Calculated properties

| Crystal | System | Method | Remark | Result |
|---|---|---|---|---|
| NHN(ads) → NH(ads) + N(ads) on the Mo(321) surface | - | harmonic transition-state theory on RPBE//rev-vdW-DF2 | - | log10 of the forward rate constant in s⁻¹ (200 °C) 11.9; log10 of the forward rate constant in s⁻¹ (300 °C) 12.1; log10 of the forward rate constant in s⁻¹ (400 °C) 12.3; log10 of the backward rate constant in s⁻¹ (300 °C, per site at unit coverages) -8.2 |
| reaction Ru(C6H6)(chd)* → Ru(cyclo[CH2CHCHCHCHCH])(C6H6)* + H* on Ru(10-15) | chd: 1,3-cyclohexadiene | harmonic transition-state theory on r2SCAN+rVV10//rev-vdW-DF2 | the same calculation in rev-vdW-DF2 missed its lab check on barriers; DFT didn't follow the whole path | log10 of the forward rate constant in s⁻¹ (200 °C) 8.8; log10 of the forward rate constant in s⁻¹ (300 °C) 9.5; log10 of the forward rate constant in s⁻¹ (400 °C) 9.9; log10 of the backward rate constant in s⁻¹ (300 °C, per site at unit coverages) -9.7; log10 of the reaction probability per collision from the gas (300 °C) 0.0 |